We ran PBE0-D3(BJ)//ωB97X-D3(BJ) on the polar dissociation of an isolated BH$_3$(CO) molecule to BH$_2$(CO)⁺ and H⁻ by electron impact (remark: not checked against measurements) and found that its thermochemical threshold energy at 0 K is 11.45 eV. When a Zn atom (bonded to 4 O and 1 H; to 4 O without the defect; 1.81 Å from the defect) at interstitial H (charge -1; as H on metal; nearest metals Zn at 1.7 Å, Zn at 1.8 Å, In at 3.1 Å, In at 3.4 Å and Zn at 3.7 Å) in reduced-density amorphous InGaZnO$_4$ (ρ = 5.24 g cm⁻³) is calculated with HSE06 on r2SCAN geometries (remark: such values missed their lab check; a learned potential made the glass; the structure isn't a minimum in HSE06; usually not the lowest form at this charge; includes a lasting rearrangement of the glass), the quadrupole coupling C_Q of ⁶⁷Zn is -16.0 MHz. When Ag hopping between interstitial positions in ferroelectric orthorhombic HfO$_2$ (path: the lowest for long-range travel along one line, charge +1) is calculated with HSE06 hybrid DFT (remark: a rival form or path lies close; not checked against measurements), the migration volume (positive if pressure raises the barrier) is 3.2 Å³, the slope of the migration barrier with tensile biaxial strain in the (001) plane is -118 meV/% and the slope of the migration barrier with tensile strain under uniaxial stress along [100] is -99 meV/%. We ran ωB97M-V/SMD//B3LYP-D4 on the aqueous etching reaction in which HF acts with HCl to split the Si–N bond of Si(OH)$_3$-NHSiH$_3$ (a model cluster for Si3N4) (explicit solvation by 3 extra waters, 1 molar etchant in preassociated form, associative channel) (remark: this method missed its lab check; ωB97M-V's Si-N barriers are far below those from measured etch rates) and found that its Gibbs energy barrier at 25 °C (largest rise from the reactants or any minimum reached first) is 21.1 kJ/mol and its log10 of the Eyring rate per bond in s⁻¹ (25 °C, 1 mol/L of preassociated etchant) is 9.1. When the second transition state in the aqueous cleavage of the Si-H bond of Si(GeH3)F2-H (a cluster model of SiGe) by water (3 further explicit waters, in pure water, associative path; at this point: Si-H breaks and H transfer) is calculated with ωB97M-V/SMD//B3LYP-D4, the Si-H Wiberg bond order (bond to the leaving group) is 0.38, the intrinsic atomic orbital charge on the central Si is 1.52 e and the intrinsic atomic orbital charge on the leaving H is -0.29 e. We ran r2SCAN meta-GGA on phosphorus atom in place of scandium at the Σ5 [001](210) symmetric tilt grain boundary in L12 Al$_3$Sc (lowest-energy site, one solute atom per 1.12 nm²) and found that its shortest P-Al distance from the solute is 2.54 Å, its shortest P-Sc distance from the solute is 2.75 Å, its Bader charge of the P solute is -2.40 e and its Voronoi volume of the P solute is 16.5 Å³. When the bond scission of adsorbed MoO$_2$(C$_2$H$_5$)I that gives MoO$_2$(C$_2$H$_4$)I* and H* on molybdenum (110) is calculated with rev-vdW-DF2 (remark: this method puts whole depositions too far uphill), the reaction energy (each species adsorbed separately) is -0.65 eV. When a free-standing (111) film of 5 cation layers cut from polar orthorhombic (Pca21) Hf0.5Zr0.5O2 (polar axis c, Hf and Zr in alternate planes, with 3 H2O taken up on each face per 45 Å² cell) is calculated with PBEsol on r2SCAN+rVV10 geometries (remark: not checked against measurements; includes the effect of the field from its faces' net charge), the excess energy per surface area (mean of both faces, relative to the crystal and free H2O at 0 K) is 0.004 J/m² and the energy relative to the bulk monoclinic (P21/c) phase and free H2O at 0 K is 56.3 meV per cation. When a Ge dangling bond (backed by two Ge and one O) with added Cl near the interface of HfO2 on Ge(001) (0.3 Å into the Ge from interface 2, the lower (001) face of Ge against HfO2) is calculated with HISS (remark: one site in one model; shallow levels aren't counted; a lower structure may be missing), the stable charge across the gap of Ge is 0.00 e. We ran r2SCAN-D4//ωB97X-D3(BJ) on the gas-phase reaction H2O + SiCl(OSiH3)3 → HCl + Si(OH)(OSiH3)3 (second reactant: a molecular model of a chloride; surface modeled: silica) (remark: not checked against measurements) and found that its activation enthalpy at 298 K (from separated reactants, singlet path) is 62.5 kJ/mol. We ran PBE0-D3(BJ)//ωB97X-D3(BJ) on cleavage of the CF$_3$S–H bond in gas-phase CF$_3$SH (parent molecule: trifluoromethanethiol) (remark: not checked against measurements) and found that its bond dissociation energy at 0 K is 3.74 eV. We ran HSE06-D3(BJ)//r2SCAN+rVV10 on the reaction Hf* + 4 F* + 4 HCl(g) → HfCl4(g) + 4 HF(g) at the added Hf atom (originally bonded to 6 F) on HfF$_4$(100) with an extra HfF$_4$ formula unit (periodic surface cell, 1.52 nm² in area) (remark: r2SCAN+rVV10 missed its lab check on which materials etch) and found that its overall reaction energy per atom removed is 2.18 eV. We ran r2SCAN+rVV10 on the reaction NH3(g) → NH2* + H* (dissociative adsorption; NH2 goes to the Al atom and H to the N atom) at two bonded surface atoms (bare Al and bare N) on clean (10$\bar{1}$0) face of AlN (slab model with a 1.23 nm² lateral cell) (remark: this method missed its lab check on barriers) and found that its activation barrier (from the adsorbed state) is 0.77 eV, its transition-state energy (relative to the separated reactants) is -1.18 eV and its reverse barrier is 1.34 eV. When the Zn interstitial (Zn$_{i}$) in alpha-GeSe (chemical potentials referenced to the elemental phases) is calculated with rev-vdW-DF2 with HSE06 band edges (remark: a lower state may be missing; not checked against measurements), the formation energy with Fermi level in mid gap is 0.98 eV and the most stable charge with Fermi level in mid gap is 0.00 e. When a substitutional Na impurity at the Ge site (NaGe) in zinc blende GeSi is calculated with r2SCAN meta-GGA, the Bader charge of the Na atom (defect charge -1) is 0.80 e and the Bader charge of the Na atom (defect charge -2) is 0.80 e. We ran r2SCAN+rVV10 on Co_4 on TiN(111):NH, with NH in all sites of the next N layer (unreacted adsorbed state) (remark: this method missed its lab check; an idealized termination) and found that its energy of the heaped or upright form less the flat-lying form is 0.61 eV.